When RhIr5B4 in C2/m is calculated with r2SCAN, the formation energy per atom is -0.3 eV per atom.
When the La-Rh-Zn compound LaRhZn2 in Cmcm is calculated with r2SCAN, the volume per atom is 20 Å^3/atom.